At the r²SCAN level, MgSc₃O₄ (space group Pm3̄m) shows a current spin polarization P (majority minus minority) of 0.0 %, a ħω_p (minimum over directions) of 6.15 eV, a maximum plasma frequency over all directions of 6.15 eV, a ρλ of 9.6 10⁻¹⁶ Ω m², a best-axis resistivity scaling figure of merit ρ0 × λ of 9.6 10⁻¹⁶ Ω m² and a (ρλ)_max (worst axis) of 9.6 10⁻¹⁶ Ω m².
According to GGA-PBEsol, NaBiTe₂O₈ (space group C2) has a net magnetization of 0.0 μB per atom.
According to r2SCAN+rVV10, ZrCl₄ (space group Cmmm) has a static relative permittivity of 14.
At the r²SCAN level, RbCdHfF₇ (space group Cmcm) shows a heat of formation of -3.5 eV/atom.
At the HSE level, NaZnP (space group P63/mmc) shows a calculated bandgap energy of 1.9 eV.
According to GGA-PBE, InAl₂AsTe₃ (space group Pmm2) has a net magnetization of 0.0 μB per atom.
At the GGA-PBEsol level, ScGa₂Al₃ (space group P4/mmm) shows a net magnetization of 0.0 μB per atom.
At the HSE level, CaYAgS₃ (space group R3m) shows a calculated bandgap energy of 1.6 eV.
According to r²SCAN, Y2PSe (space group R-3m) has a heat of formation of -2.0 eV/atom.
At the r²SCAN level, Ge(NH2)2 (space group Cmc21) shows a calculated bandgap energy of 1.2 eV.
According to r²SCAN, La₄RuPb₁₂ (space group Im3̄m) (spin-paired calculation) has a crystal density of 10.44 g/cc, an energy of cohesion of 3.69 eV/atom and a total DOS at the Fermi energy of 0.583 per eV per atom.
According to r2SCAN+rVV10, KLi₃P (space group P3̄m1) has a calculated bandgap energy of 0.0 eV.
According to r2SCAN+D4, Ga2Se5 (space group P-1) has a crystal density of 4.88 g/cc and a ΔE vs. competing phases of 25 meV/atom.
According to r²SCAN, HoTiTaO₆ (space group Pna2₁) has an optical permittivity ε_opt of 5.15, a min. optical phonon freq. (Γ point) of 62 cm-1, a highest Γ-point phonon frequency including LO–TO splitting of 860 cm-1 and an average polar-mode frequency ⟨ω⟩ of 170 cm-1.
At the r²SCAN level, Cs₂CdTiSe₄ (space group Imm2) shows a heat of formation of -1.3 eV/atom.
According to r²SCAN, ZrRuSi (space group P6̄2m) has a crystal density of 7.68 g/cc, an energy of cohesion of 6.54 eV/atom and a total DOS at the Fermi energy of 0.425 per eV per atom.